DFT results

We ran hybrid DFT (HSE06) on the (110) surface of Sc3PtNi2 (P4/mmm) (9.0 Å film) (remark: doubtful: it includes the strain energy of another functional's geometry) and found that its surface energy per unit area is 1.26 J/m^2.

When the (100) surface of YCuBC (P4/nmm) (5.3 Å film) is calculated with DFT (r2SCAN), the surface energy per unit area is 2.10 J/m^2.

When CrPtNi₃(100) (C2/m) (12.7 Å thick film) is calculated with DFT (PBEsol), the surface energy per unit area is 2.39 J/m^2.

When PdCo₃SiGe₃(010) (Cm) (7.1 Å thick film) is calculated with hybrid DFT (HSE06) (remark: doubtful: it includes the strain energy of another functional's geometry), the surface energy per unit area is 1.50 J/m^2.